First-principles data

compound; system; theory; vacuum-aligned HOMO level of the starting slab [eV]; lowest unoccupied orbital energy of the initial slab on the absolute vacuum scale [eV]; change in outward dipole moment per cell from the initial surface to the transition state [e Å]
low quartz SiO2(10-10) with 7.6 vicinal silanols per square nanometre; "etch step (*O)2SiF2 + HF(g) → (*O)SiF3 + *OH (HF breaking the Si-O back bond, with a neighbouring group of the surface as the proton's relay; once the site has reacted with 1 HF), 1.31 nm² supercell"; r2SCAN+rVV10; -8.29; -2.08; -0.22